First-principles data

Q: What does HISS give for a neutral S vacancy in a sheet of ordered GaTe0.5S0.5 (cell size N_atoms = 32) (remark: doubtful)?
A: The conduction band minimum below the vacuum level is 4.48 eV.

Task: estimate the r²SCAN+D3(BJ) result for a 2D form of rhombohedral SrBi2O4 (R-3m) (1-layer slab).
Answer: conduction band minimum below the vacuum level 1.40 eV